Simulation summary

YGeTaO$_{6}$ (space group P$\bar{3}$1c, No. 163), in the YTiTaO$_{6}$ lattice
functional: HSE06
calculated bandgap energy: 5.03 eV

sinoite (Si$_{2}$N$_{2}$O), [100]–[001] shear strain: +3.6%
functional: r2SCAN+D4
calculated bandgap energy: 5.58 eV

Ru$_{4}$CoIr$_{7}$ (space group C2, No. 5), uniaxial strain ε = -2.4% along [010]
functional: HSE06
calculated bandgap energy: 0.00 eV

1T-MoSe$_{2}$, in the NbSe$_{2}$ lattice
functional: vdW-DF-C09
calculated bandgap energy: 0.00 eV
expt.: MoSe2 (P63/mmc): band gap 1.1 eV (n-type)